Simulation summary

Compound  Case  Method  Remark  Built-in voltage (ΦBn,top − ΦBn,bottom)/q at D = 0 [V]
shorted metal-ferroelectric-metal structure of Pca2_1 Hf0.5Zr0.5O2(001) with N-terminated TiN(111) as top and bottom electrodes  8 cation planes thick, ordered alloy, rock-salt TiN strained to fit the film, abrupt single-domain model, polarization counted from cubic fluorite, with 1/2 O removed for each outermost cation at its top interface  r²SCAN+rVV10  not checked against measurements; an electrode reconstructed; such voltages were far off in lab checks, mostly with the wrong sign  -0.72
a shorted capacitor of wurtzite Al0.67Sc0.33N (0001) between Ti-ended TiN(111) electrodes  8 cation planes thick, ordered alloy with zigzag chains of the rarer cation, rock-salt TiN strained to fit the film, abrupt single-domain model, with Al in place of all the outermost cations at its top interface  TASK on r²SCAN+rVV10 geometries  not checked against measurements; the electrode is strained by up to 5.6%; such voltages were far off in lab checks, mostly with the wrong sign  0.07
a shorted capacitor of wurtzite Al0.67Sc0.33N (0001) between Ru(0001) electrodes  8 cation planes thick, ordered alloy with zigzag chains of the rarer cation, hcp Ru strained to fit the film, abrupt single-domain model, with 1 N added for each outermost cation at its top interface  RPBE on r²SCAN+rVV10 geometries  not checked against measurements; such voltages were far off in lab checks, mostly with the wrong sign  0.61
short-circuited W(110)/Hf0.5Zr0.5O2(001)/W(110) capacitor with a polar Pca2_1 film  8 cation planes thick, ordered alloy, bcc W strained to fit the film, abrupt single-domain model, polarization counted from cubic fluorite, with Ti in place of all the outermost cations at its top interface  PBEsol on r²SCAN+rVV10 geometries  not checked against measurements; such voltages were far off in lab checks, mostly with the wrong sign  0.14
a shorted capacitor of polar (Pca21) HfO2 (001) between Ti-ended TiN(111) electrodes  8 cation planes thick, rock-salt TiN strained to fit the film, abrupt single-domain model, polarization counted from cubic fluorite, with 1 O removed for each outermost cation at its top interface  r²SCAN+rVV10  not checked against measurements; electrons in the film probably pin an interface's barrier; such voltages were far off in lab checks, mostly with the wrong sign  -0.36